Within HSE06 on r²SCAN geometries, an O atom (bonded to 1 In and 3 Zn at 1.93 to 2.17 Å) in a-InGaZnO$_4$ (cooling rate 3 K/ps) (defect-free, quenched sample 8) (remark: such values missed their lab check; a learned potential made the glass) is found to have a quadrupole coupling C_Q of ¹⁷O of -1.85 MHz.